the gas-phase reaction SbH2Cl → SbH + HCl was studied in transition-state theory on PBE0-D3(BJ)//ωB97M-V (remark: not checked against measurements; the products need a change of spin), where its log10[k∞(200 °C)/s⁻¹] equals -8.6, its log10[k∞(300 °C)/s⁻¹] equals -4.6 and its log10[k∞(400 °C)/s⁻¹] equals -1.9. Within transition-state theory on r2SCAN-D4//PBE0-D3(BJ), the gas-phase reaction SnMe3(OMe) → SnHMe3 + HCHO (remark: not checked against measurements) is found to have a log10[k∞(200 °C)/s⁻¹] of -9.4, a log10[k∞(300 °C)/s⁻¹] of -5.5 and a log10[k∞(400 °C)/s⁻¹] of -2.7. the gas-phase reaction Si(iPr)(OMe)3 → SiH(OMe)3 + propene was studied in transition-state theory on CCSD(T)//PBE0-D3(BJ) (remark: not checked against measurements), where its log10[k∞(200 °C)/s⁻¹] equals -26.6, its log10[k∞(300 °C)/s⁻¹] equals -19.7 and its log10[k∞(400 °C)/s⁻¹] equals -14.9. the gas-phase reaction Bi(NiPr2)3 → BiH(NiPr2)2 + iPrN=CMe2 was studied in transition-state theory on PBE0-D3(BJ) (remark: not checked against measurements), where its log10[k∞(200 °C)/s⁻¹] equals -5.7, its log10[k∞(300 °C)/s⁻¹] equals -2.4 and its log10[k∞(400 °C)/s⁻¹] equals -0.1. the gas-phase reaction Ta(iBu)Cl4 → TaHCl4 + Me2C=CH2 was studied in transition-state theory on ωB97M-V//PBE0-D3(BJ) (remark: not checked against measurements; the saddle lies below the separated products), where its log10[k∞(200 °C)/s⁻¹] equals 3.4, its log10[k∞(300 °C)/s⁻¹] equals 5.1 and its log10[k∞(400 °C)/s⁻¹] equals 6.3. Within transition-state theory on ωB97M(2)//PBE0-D3(BJ), the gas-phase reaction InEt3 → InHEt2 + C2H4 (remark: not checked against measurements) is found to have a log10[k∞(200 °C)/s⁻¹] of -3.9, a log10[k∞(300 °C)/s⁻¹] of -1.0 and a log10[k∞(400 °C)/s⁻¹] of 1.1. the gas-phase reaction SeEt2 → SeHEt + C2H4 was studied in transition-state theory on ωB97M-V//PBE0-D3(BJ) (remark: not checked against measurements), where its log10[k∞(200 °C)/s⁻¹] equals -15.7, its log10[k∞(300 °C)/s⁻¹] equals -10.5 and its log10[k∞(400 °C)/s⁻¹] equals -6.9. the gas-phase reaction Be(NEt2)2 → Be(NHEt)(NEt2) + C2H4 was studied in transition-state theory on CCSD(T)//PBE0-D3(BJ) (remark: not checked against measurements), where its log10[k∞(200 °C)/s⁻¹] equals -18.6, its log10[k∞(300 °C)/s⁻¹] equals -13.0 and its log10[k∞(400 °C)/s⁻¹] equals -9.0. the gas-phase reaction CoHI → Co + HI was studied in transition-state theory on CCSD(T)//ωB97M-V (remark: not checked against measurements; spin-orbit coupling is treated only roughly; a large T1 diagnostic), where its log10[k∞(200 °C)/s⁻¹] equals -10.9, its log10[k∞(300 °C)/s⁻¹] equals -6.7 and its log10[k∞(400 °C)/s⁻¹] equals -3.7. Within transition-state theory on ωB97M-V//PBE0-D3(BJ), the gas-phase reaction AlH3(NEtMe2) → AlH(NEtMe2) + H2 (remark: not checked against measurements) is found to have a log10[k∞(200 °C)/s⁻¹] of -17.2, a log10[k∞(300 °C)/s⁻¹] of -11.9 and a log10[k∞(400 °C)/s⁻¹] of -8.1. the gas-phase reaction Sn(vinyl)4 → SnH(vinyl)3 + C2H2 was studied in transition-state theory on ωB97M(2)//PBE0-D3(BJ) (remark: not checked against measurements), where its log10[k∞(200 °C)/s⁻¹] equals -24.4, its log10[k∞(300 °C)/s⁻¹] equals -17.8 and its log10[k∞(400 °C)/s⁻¹] equals -13.1. the gas-phase reaction SbH2Et → SbH3 + C2H4 was studied in transition-state theory on CCSD(T)//PBE0-D3(BJ) (remark: not checked against measurements), where its log10[k∞(200 °C)/s⁻¹] equals -13.2, its log10[k∞(300 °C)/s⁻¹] equals -8.5 and its log10[k∞(400 °C)/s⁻¹] equals -5.2. the gas-phase reaction W(O)HCl3 → WOCl2 + HCl was studied in transition-state theory on ωB97M-V//PBE0-D3(BJ) (remark: not checked against measurements; the products need a change of spin), where its log10[k∞(200 °C)/s⁻¹] equals -3.8, its log10[k∞(300 °C)/s⁻¹] equals -0.6 and its log10[k∞(400 °C)/s⁻¹] equals 1.6. Within transition-state theory on ωB97M(2)//PBE0-D3(BJ), the gas-phase reaction TeH(OtBu) → TeH(OH) + Me2C=CH2 (remark: not checked against measurements) is found to have a log10[k∞(200 °C)/s⁻¹] of -11.1, a log10[k∞(300 °C)/s⁻¹] of -6.7 and a log10[k∞(400 °C)/s⁻¹] of -3.6. the gas-phase reaction Hf(NEtMe)(OMe)3 → HfH(OMe)3 + MeN=CHMe was studied in transition-state theory on CCSD(T)//PBE0-D3(BJ) (remark: not checked against measurements; the saddle lies below the separated products), where its log10[k∞(200 °C)/s⁻¹] equals -6.5, its log10[k∞(300 °C)/s⁻¹] equals -3.2 and its log10[k∞(400 °C)/s⁻¹] equals -0.8. Within transition-state theory on r2SCAN-D4//PBE0-D3(BJ), the gas-phase reaction SiH2(NEt2)2 → SiH(NEt2) + HNEt2 (remark: not checked against measurements) is found to have a log10[k∞(200 °C)/s⁻¹] of -16.2, a log10[k∞(300 °C)/s⁻¹] of -11.1 and a log10[k∞(400 °C)/s⁻¹] of -7.5.